| formula | space group | case | functional | calculated minimum direct band gap [eV] |
|---|---|---|---|---|
| BeZnS2 | I-42d | - | PBE0@PBE | 4.884 |
| W4SeS7 | Cm | -2% biaxial strain in the (100) plane | r2SCAN+rVV10 | 1.552 |
| Ga6PAs5 | Cm | -2.25% biaxial strain in the (001) plane | revPBE | 0.610 |
| HfZrS4 | P3m1 | - | GW (G0W0@PBE) | 2.611 |